First-principles data

Within DFT-r2SCAN, O on P's site next to P on In's site in zinc-blende InP (F-43m) (charge +1, C3v symmetry, local vibrational mode: the 2nd highest of 7 found about its light atoms, 2-fold degenerate) (remark: further local modes may be missing) is found to have a fractional contribution of the defect's phosphorus atom to the kinetic energy of the mode of 0.45, a max. E_kin(atom)/E_kin(mode) among the 3 P atoms at 2.27 Å from the defect P of 0.18, a proportion of the mode's vibrational kinetic energy localised on one P neighbour 2.27 Å from the P of the defect (2nd highest of 3 such neighbours) of 0.17 and a KE_atom/KE_mode for P at 2.27 Å from the defect P (rank 3 of 3 such atoms, largest share first) of 0.17.
Within DFT-r2SCAN, the Be-Be pair (Be_Ga–Be_Ga) in GaN (charge -1, Cs symmetry, local vibrational mode: the 4th highest of 9, in a phonon gap) is found to have an E_kin(atom)/E_kin(mode) for the defect Be farther from its nearest N of 0.41, a normalized kinetic energy distribution (KED) weight in the mode for a neighboring N atom 1.77 Å away from the defect's Be of 0.26, a normalized kinetic energy distribution (KED) weight in the mode for a neighboring N atom 1.84 Å away from the defect's Be of 0.05, a normalized kinetic energy distribution (KED) weight in the mode for a neighboring N atom 1.80 Å away from the defect's Be of 0.04, a normalized kinetic energy distribution (KED) weight in the mode for a neighboring N atom 1.81 Å away from the defect's Be of 0.04 and an angle of the vibration direction to the c-axis for the defect's beryllium atom with the greater distance to its nearest nitrogen neighbor of 36 degrees.
Within DFT-r2SCAN, O on As's site next to O on As's site in zinc-blende AlAs (F-43m) (charge +2, C2v symmetry, local vibrational mode: the 7th highest of 10 found about its light atoms, in a phonon gap) (remark: further local modes may be missing) is found to have a proportion of the mode's vibrational kinetic energy localized on one Al neighbor 1.94 Å from the O of the defect (4th highest of 4 such neighbors) of 0.07 and a vibration angle from a ⟨111⟩ direction for the other defect O atom of 21 degrees.
The Si-Si pair (Si_In–Si_In) in bixbyite In2O3 (charge +2, C1 symmetry, local vibrational mode: the 3rd highest of 8 found about its light atoms) was studied in DFT-r2SCAN (remark: further local modes may be missing), where its normalized kinetic energy distribution (KED) weight in the mode for a neighboring O atom 1.68 Å away from the defect's Si equals 0.52, its E_kin(atom)/E_kin(mode) for the defect Si farther from its nearest O equals 0.23, its normalized kinetic energy distribution (KED) weight in the mode for a neighboring O atom 1.69 Å away from the defect's Si equals 0.12, its fraction of the mode's kinetic energy on the defect Si atom that is closer to its nearest O equals 0.06, its normalized kinetic energy distribution (KED) weight in the mode for a neighboring O atom 1.70 Å away from the defect's Si equals 0.03 and its angle between the displacement and a ⟨110⟩ direction for the defect Si farther from its nearest O equals 17 degrees.
Within DFT-r2SCAN, the vacancy-N pair (V_Te–N_Te) in ZnTe (charge +1, Cs symmetry, local vibrational mode: the 4th highest of 6 found about its light atoms, mostly of atoms other than the defect's N) (remark: the structure may be metastable in r2SCAN; further local modes may be missing) is found to have a kinetic energy distribution (KED) fraction for one zinc atom 1.93 Å from the defect's nitrogen of 0.29, a fraction of the mode's kinetic energy on a Zn atom 1.99 Å from the defect's N atom (larger fraction of 2 such atoms) of 0.23, a fraction of the mode's kinetic energy on a Zn atom 1.99 Å from the defect's N atom (smaller fraction of 2 such atoms) of 0.23 and a kinetic energy distribution (KED) fraction for one zinc atom 2.01 Å from the defect's nitrogen of 0.19.
The N-Ga pair (N_i–Ga_Al) in AlN (charge -3, C1 but nearly Cs symmetry, local vibrational mode: the only one found about its light atoms, mainly a stretch of Al-N) was studied in DFT-r2SCAN, where its squared amplitude of the normalised mass-weighted eigenvector on a nearby N atom (highest value among 3 such atoms) equals 0.27, its fractional contribution of the defect's nitrogen atom to the kinetic energy of the mode equals 0.26, its squared amplitude of the normalised mass-weighted eigenvector on a nearby N atom (2nd largest value among 3 such atoms) equals 0.25, its normalized kinetic energy distribution (KED) weight in the mode for a neighboring Al atom 1.79 Å away from the defect's N equals 0.05, its fractional contribution of a nearby nitrogen atom to the kinetic energy of the mode (3rd highest of 3 such contributions) equals 0.03 and its angle between the c axis and the displacement of the defect N atom equals 44 degrees.
Interstitial P in zinc-blende GaP (F-43m) (charge -1, C2 symmetry, local vibrational mode: the 2nd highest of 4 found about its light atoms) was studied in DFT-r2SCAN, where its fraction of the mode's kinetic energy on one P atom 2.12 Å from the defect P atom equals 0.34, its fractional contribution of the defect's phosphorus atom to the kinetic energy of the mode equals 0.32, its modal KE fraction (nearby Ga, higher value of 2) equals 0.06, its kinetic energy distribution (KED) fraction for one gallium atom 2.24 Å from the defect's phosphorus equals 0.06, its fraction of the mode's kinetic energy on a nearby Ga atom (smaller contribution of 2 such atoms) equals 0.04 and its kinetic energy distribution (KED) fraction for one gallium atom 2.29 Å from the defect's phosphorus equals 0.04.
B on Si's site next to Be on Si's site in 4H-SiC (P63mc) (4H polytype, charge -1, C1 symmetry, local vibrational mode: the highest of 3, mainly a stretch of C-B) was studied in DFT-r2SCAN (remark: may lie within the host's longitudinal optical band), where its fractional contribution of the defect's boron atom to the kinetic energy of the mode equals 0.43, its kinetic energy distribution (KED) fraction for one carbon atom 1.60 Å from the defect's boron equals 0.38, its kinetic energy distribution (KED) fraction for one carbon atom 1.72 Å from the defect's boron equals 0.04, its kinetic energy distribution (KED) fraction for one carbon atom 1.71 Å from the defect's boron equals 0.03 and its angle between the c axis and the displacement of the defect B atom equals 62 degrees.
C on Ge's site next to interstitial H in diamond-cubic Ge (Fd-3m) (at the measured lattice, charge 0, C3v symmetry, local vibrational mode: the 3rd highest of 4, 2-fold degenerate) was studied in DFT-r2SCAN, where its fractional contribution of the defect's carbon atom to the kinetic energy of the mode equals 0.85, its fractional contribution of the defect's hydrogen atom to the kinetic energy of the mode equals 0.06, its squared amplitude of the normalized mass-weighted eigenvector on a Ge atom 2.06 Å from the defect C, largest of 3 such values equals 0.03, its 2nd largest fractional contribution to the mode kinetic energy among the 3 Ge neighbours 2.06 Å away from the C of the defect equals 0.03 and its fraction of the mode's kinetic energy on a Ge atom 2.06 Å from the defect's C atom (3rd largest fraction among 3 such atoms) equals 0.03.
Within DFT-r2SCAN, the Li-Al pair (Li_Zn–Al_Zn) in ZnO (charge 0, Cs symmetry, local vibrational mode: the 2nd highest of 10) is found to have a fractional contribution of the defect's aluminum atom to the kinetic energy of the mode of 0.39, a normalized kinetic energy distribution (KED) weight in the mode for a neighboring O atom 1.79 Å away from the defect's Al of 0.28, a normalized kinetic energy distribution (KED) weight in the mode for a neighboring O atom 1.80 Å away from the defect's Al of 0.26 and an angle between the c axis and the displacement of the defect Al atom of 90 degrees.
Within DFT-r2SCAN, the F-C pair (F_O–C_O) in corundum (Al2O3) (charge -3, C1 symmetry, local vibrational mode: the 2nd highest of 2) (remark: may lie within the host's longitudinal optical band) is found to have a fractional contribution of the defect's carbon atom to the kinetic energy of the mode of 0.54, a normalized kinetic energy distribution (KED) weight in the mode for a neighboring Al atom 1.91 Å away from the defect's C of 0.04, a normalized kinetic energy distribution (KED) weight in the mode for a neighboring Al atom 1.78 Å away from the defect's F of 0.02 and an angle between the c axis and the displacement of the defect C atom of 81 degrees.
The vacancy-Si pair (V_Hf–Si_Hf) in m-HfO2 (charge -3, C1 symmetry, local vibrational mode: the 2nd highest of 3, mainly a stretch of O-Si) was studied in DFT-r2SCAN, where its normalized kinetic energy distribution (KED) weight in the mode for a neighboring O atom 1.59 Å away from the defect's Si equals 0.57, its fractional contribution of the defect's silicon atom to the kinetic energy of the mode equals 0.21 and its normalized kinetic energy distribution (KED) weight in the mode for a neighboring O atom 1.58 Å away from the defect's Si equals 0.19.
Within DFT-r2SCAN, C on O's site next to Ga on Hf's site in HfZrO4 (Pc) (polar orthorhombic phase, Hf and Zr in alternate (001) planes, charge +3, at a 3-fold site of O, C1 symmetry, local vibrational mode: the 2nd highest of 4) (remark: the structure may be metastable in r2SCAN) is found to have a fractional contribution of the defect's carbon atom to the kinetic energy of the mode of 0.64, a normalized kinetic energy distribution (KED) weight in the mode for a neighboring O atom 1.40 Å away from the defect's C of 0.20 and a normalized kinetic energy distribution (KED) weight in the mode for a neighboring O atom 1.43 Å away from the defect's C of 0.06.
Within DFT-r2SCAN, a P atom occupying a Se lattice site in 2H-WSe2 (2H polytype, at the measured lattice, charge 0, C3v symmetry, local vibrational mode: the 2nd highest of 2, mainly a stretch of W-P, degenerate) is found to have a fractional contribution of the defect's phosphorus atom to the kinetic energy of the mode of 0.88, a kinetic energy distribution (KED) fraction for one tungsten atom 2.40 Å from the defect's phosphorus of 0.09 and an angle between the c axis and the displacement of the defect P atom of 72 degrees.
Within DFT-r2SCAN, the P-Al pair (P_Ge–Al_Ge) in alpha-quartz GeO2 (charge 0, C1 symmetry, local vibrational mode: the 2nd highest of 12, mainly a stretch of O-P) is found to have a normalized kinetic energy distribution (KED) weight in the mode for a neighboring O atom 1.55 Å away from the defect's P of 0.61, a fractional contribution of the defect's phosphorus atom to the kinetic energy of the mode of 0.24 and an angle between the c axis and the displacement of the defect P atom of 34 degrees.
The Si-Ca pair (Si_Y–Ca_Y) in cubic Y2O3 (Ia-3) (charge +1, C1 symmetry, local vibrational mode: the 4th highest of 4, mainly a stretch of O-Si) was studied in DFT-r2SCAN, where its fractional contribution to the mode's kinetic energy from the larger contributor of 2 oxygen atoms 1.69 Å from the defect's silicon equals 0.45, its normalized kinetic energy distribution (KED) weight in the mode for a neighboring O atom 1.67 Å away from the defect's Si equals 0.21, its normalized kinetic energy distribution (KED) weight in the mode for a neighboring O atom 1.68 Å away from the defect's Si equals 0.11, its fractional contribution to the mode's kinetic energy from the smaller contributor of 2 oxygen atoms 1.69 Å from the defect's silicon equals 0.10 and its fractional contribution of the defect's silicon atom to the kinetic energy of the mode equals 0.10.